Simulation summary

crystal, theory, remark, result
substitutional Ir on one Si site 0.5 Å below the Si-terminated (112) surface of tetragonal MoSi2, rev-vdW-DF2, "this method missed its lab check on pure metals; metastable, as a structure with a displaced host atom lies lower", "E_sub (Ir replacing Si, solid Ir and Si as references) 0.48 eV; energy change on moving the impurity to this site from an equivalent site 4.4 Å below the surface -2.15 eV"
Ta in place of one Si atom 3.8 Å below the Co/Si-terminated CoSi2(110) surface, BEEF-vdW on rescaled rev-vdW-DF2 geometries, the same calculation in rev-vdW-DF2 missed its lab check on pure metals, "E_sub (Ta replacing Si, solid Ta and Si as references) 0.54 eV"